CdHgZn2S4 (space group P3m1), +2% biaxial strain in the (10-10) plane by DFT-PBEsol => lowest ω_opt(Γ) (< 0 if imaginary) 30.86 1/cm
SnHfGe2 (space group R3m) by vdW-DF2 => lowest ω_opt(Γ) (< 0 if imaginary) 31.37 1/cm
PdP2 (palladium diphosphide) (space group C2/c) by MACE-MPA-0 (machine-learned potential) => lowest ω_opt(Γ) (< 0 if imaginary) 138.9 1/cm
dhcp aluminum (space group P63/mmc), +0.75% shear deformation between [1-100] and [11-20] by EAM (force field) => lowest ω_opt(Γ) (< 0 if imaginary) 74.50 1/cm
PbSi5C6 (space group P31m) by DFT (r2SCAN) => lowest ω_opt(Γ) (< 0 if imaginary) 163.9 1/cm
SnSi5 (space group P3m1) by PET-OMAD-S (machine-learned potential) => lowest ω_opt(Γ) (< 0 if imaginary) 57.61 1/cm
In2AlBi3 (space group P3m1) by PET-MAD-S 1.6 (machine-learned potential) => lowest ω_opt(Γ) (< 0 if imaginary) 27.57 1/cm
Li4VO4 (space group I-4) by PET-OMat-S (machine-learned potential) => lowest ω_opt(Γ) (< 0 if imaginary) 188.2 1/cm
Hf4CdAlC2 (space group P-6m2) by MACE-MPA-0 (machine-learned potential) => lowest ω_opt(Γ) (< 0 if imaginary) 43.70 1/cm
ordered AlSe0.5S0.5 (space group P-6m2) by PBE+D3(BJ) => lowest ω_opt(Γ) (< 0 if imaginary) 25.57 1/cm, orientationally averaged electronic relative permittivity εr,∞ 6.413
Ti2TaNi3Ge3 (space group Amm2) by PET-OMat-S (machine-learned potential) => lowest ω_opt(Γ) (< 0 if imaginary) 80.49 1/cm
Li3Sb (space group Fm-3m) by DFT (LDA) => lowest ω_opt(Γ) (< 0 if imaginary) 180.9 1/cm
BAlSb2 (space group P-4m2), ε_[110] = +1.2%, uniaxial by DFT-PBE => lowest ω_opt(Γ) (< 0 if imaginary) 73.58 1/cm
InBN2 (space group P3m1) by MACE-MPA-0 (machine-learned potential) => lowest ω_opt(Γ) (< 0 if imaginary) -188.3 1/cm
GeZr3O8 (space group I4/mmm) by DFT-PBE => lowest ω_opt(Γ) (< 0 if imaginary) -527.9 1/cm
HfPtSi (space group Pnma), +0.5% (001) biaxial strain by DFT-PBEsol => lowest ω_opt(Γ) (< 0 if imaginary) 72.95 1/cm